Calculated properties

1. gaseous NbH5: PBE0-D3(BJ) shortest Nb-H bond length (center to ligand) 1.712 angstrom, d_max(Nb-H), center to ligand 1.774 angstrom, q(Nb) of the central atom, IAO 0.98 e, q(Nb) of the central atom from Bader analysis 1.91 e
2. gaseous NbH2, name: niobium dihydride: ωB97X-D3(BJ) shortest centre–ligand Nb–H bond distance 1.786 angstrom, longest center-to-ligand Nb–H distance 1.799 angstrom, H–Nb–H angle 119 degrees